Ti4Ga2CN in P-3m1, Pb substituting for Ti (next to 3 C), 1 in 16 / r2SCAN+SOC / density of electronic states g(E) within roughly 0.4 eV on either side of the Fermi level: 0.405 states/eV per atom
Mg2CdHg4Te7 in Cm, neutral Te_i center, 42-atom supercell, elemental reference states / GGA-PBEsol / formation energy: 1.18 eV
CaMo2Ge2C in P4/mmm, B_C center, substituted fraction x = 1/4 / r2SCAN meta-GGA / energy of substitution: -0.03 eV
Pd2AuZn in Fm-3m, (110) surface, 8.8 Å film / GGA-PBEsol / surface energy γ: 1.37 J/m²
Mg3Al in Fmmm / HSE06 hybrid DFT / calculated band gap: 0.00 eV
Zr4SnC2Sb in P-6m2, neutral V_Zr center (site 1 of 2), 32-atom supercell, elemental reference states / PET-OMat-S (machine-learned potential) / formation energy: 3.79 eV
Rb2AcOsO6 in Fm-3m, Cl_O center, 4.17% Cl-doped / HSE06 hybrid DFT / density of electronic states g(E) within roughly 0.4 eV on either side of the Fermi level: 0.404 states/eV per atom
Li2CuO2 in C2/m, Ni_Li center, substituted fraction x = 1/12 / HSE06 hybrid DFT / calculated energy gap between occupied and unoccupied states: 0.538 eV / total spin magnetic moment of the cell: 7 Bohr magnetons / largest atomic spin magnetic moment: 1.188 Bohr magnetons